formula, space group, functional, result, experiment
CaSnAsBr3, P3m1, DFT-HSE06, calculated E_g^dir 2.01 eV, -
rhombohedral AgBiSe2, -, DFT-r2SCAN, D_calc 7.93 g/cm^3; formation energy ΔE_cp relative to the most competing phases -2 meV per atom; E_coh 2.87 eV per atom, "AgBiSe2 (P-3m1): density 7.95 g/cm³ (300 K, X-ray density)"